Computed values

Formula & Symmetry & Case & Theory & Remark & Result & expt. \\
\hline
Al$_{4}$Co$_{5}$Fe & #123 & - & r²SCAN & - & largest atomic moment 3.04 μB; magnetisation 0.57 T; size of the spin polarisation at Fermi level 50 %; lead of parallel spins over the best other order 8 meV per magnetic atom & - \\
CaZnSi & P63/mmc & - & r²SCAN & - & volume 21 Å³/atom & - \\
In$_{2}$BaTe$_{4}$ & #66 & - & r2SCAN+rVV10 & - & elongation of the equilibrium shape 1.4; flatness of the equilibrium shape 1.02; share of the equilibrium shape on its main form of face 47 %; mean surface energy of the equilibrium shape 0.37 J/m²; formation energy of a 5 nm particle -0.843 eV per atom; sphericity of the equilibrium shape 0.90 & - \\
Ni$_{2}$ThTb & #38 & - & r²SCAN & - & formation energy -0.4 eV/atom & - \\
PdFe$_{5}$ & #65 & - & r²SCAN & - & largest atomic moment 3.00 μB; magnetisation 2.27 T; size of the spin polarisation at Fermi level 38 %; lead of parallel spins over the best other order 178 meV per magnetic atom & - \\
Zr$_{4}$YN$_{5}$ & #12 & - & r²SCAN & - & formation energy -1.9 eV/atom & - \\
TaZn2Ga & P4/mmm & - & r²SCAN & - & elongation of the equilibrium shape 1; flatness of the equilibrium shape 1.04; mean surface energy of the equilibrium shape 1.75 J/m²; formation energy of a 5 nm particle 0.018 eV per atom; sphericity of the equilibrium shape 0.94 & - \\
B33 NiHf (111) surface & - & no spin & r²SCAN & - & surface energy 2.0 J/m2 & - \\
GeTe3 & Pmm2 & - & r2SCAN+rVV10 & - & density 6.29 g/cm³; energy above competing phases 93 meV/atom; cohesive energy 2.83 eV/atom; states at Fermi level 0.35 per eV per atom & - \\
MnScGe & #62 & neutral vacant manganese site & r²SCAN & - & change of the net moment by a vacancy 3.7 μB & - \\
sinhalite (AlMgBO$_{4}$) & - & - & HSE06 & - & calculated band gap 8.2 eV & - \\
Ti4C3N & Pm-3m & - & r²SCAN & - & formation energy -1.3 eV/atom & - \\
calcium stannate (CaSnO$_{3}$) & #148 & - & the study of doping limits (r2SCAN, against HSE06's band edges) & - & p-type doping limit above the valence-band top 1.71 eV; n-type doping limit below the conduction-band bottom 0.14 eV & - \\
copper (Cu) & - & - & r²SCAN & - & bulk modulus 163 GPa & bulk modulus = 142 GPa (0 K) \\
VTi$_{3}$O$_{8}$ & #21 & - & r2SCAN+U+rVV10 & the magnetic order is undecided & largest atomic moment 0.77 μB; magnetisation 0.09 T; lead of parallel spins over the best other order 0.0 meV per magnetic atom & - \\
matlockite-type barium fluorobromide & #129 & - & TDDFT on the F centre (PBE0, in an embedded cluster) & - & mean energy of the F centre's absorption band by TDDFT 2.54 eV; photon energy of the lowest part of the F centre's band by TDDFT 2.44 eV; splitting of the F centre's band by TDDFT 0.31 eV & - \\
V$_{8}$FeCu$_{7}$O$_{32}$ & #8 & - & r2SCAN+U+rVV10 & - & volume 11 Å³/atom & - \\
B1 lithium bromide & - & - & r²SCAN & - & shear modulus 19 GPa; Young's modulus 46 GPa & shear modulus = 15.06 GPa (rock salt, 295 K, Hill average of single-crystal elastic constants, ultrasonic pulse), Young's modulus = 37.67 GPa (NaCl structure, polycrystal, 298 K, Voigt-Reuss-Hill average of single-crystal constants, from single-crystal elastic constants) \\
vanadyl selenite (VO(SeO$_{3}$)) & #14 & (100) surface & r²SCAN & - & ionization potential 5.9 eV & - \\
YAM (YAM) & - & neutral vacant oxygen site & HSE06 & - & change of the net moment by a vacancy 0.00 μB & - \\
SrB4 & P4/mbm & no spin & r2SCAN+rVV10 & - & volume 11 Å³/atom & - \\
HgCu$_{2}$GeTeSe$_{3}$ & #8 & - & the study of doping limits (r2SCAN, against HSE06's band edges) & - & n-type doping limit below the conduction-band bottom -0.128 eV; p-type doping limit above the valence-band top -0.04 eV & - \\
Ge$_{3}$Se$_{4}$ & #12 & - & r2SCAN+rVV10 & - & shear modulus 25 GPa; Young's modulus 65 GPa & - \\
TaMnLaSrO$_{6}$ & #4 & - & r²SCAN & - & density 7.02 g/cm³; energy above competing phases -21 meV/atom; cohesive energy 6.58 eV/atom & - \\
Li$_{2}$RbPSe$_{4}$ & #121 & - & r2SCAN+rVV10 & - & calculated band gap 1.8 eV & - \\
PtNi$_{3}$Ce$_{4}$ (001) surface & #25 & - & r²SCAN & - & surface energy 0.8 J/m2 & - \\
Ga$_{2}$Si$_{2}$O$_{7}$ & #14 & - & r2SCAN, of the electrons alone, at long wavelengths & - & birefringence 0.033; refractive index 1.741 & - \\
scheelite-type sodium dysprosium tungstate & #82 & neutral vacant tungsten site & r²SCAN & 4f moments left out & change of the net moment by a vacancy 0.00 μB & - \\
Ru$_{15}$MgY$_{16}$O$_{48}$ & #2 & - & r²SCAN & - & volume 11 Å³/atom & - \\
SbAsSe$_{3}$ & #14 & - & r2SCAN+rVV10 & - & formation energy -0.2 eV/atom & - \\
CuLaTeS & #14 & - & r²SCAN & - & shear modulus 34 GPa; Young's modulus 88 GPa & - \\
thiospinel Co$_{2}$ZnS$_{4}$ & - & - & r²SCAN & - & volume 16 Å³/atom & - \\